Formula, Symmetry, System, Functional, Result
MoO2, P42/mnm, on the lattice of VO2, DFT-HSE06, electronic density of states near the Fermi level (within about 0.2 eV) 0.350 states/eV per atom
Sc2AuZnSi2, P-6m2, -, DFT-PBEsol, frequency of the lowest Γ-point optical mode (negative values denote imaginary frequencies) -133.9 cm-1
BaSr2ZnSi2O8, P-3m1, -, DD-r²SCANH, computed band-gap energy 8.02 eV
CaMg3As2N6, P1, -, HISS+SOC, computed minimum direct band gap 4.880 eV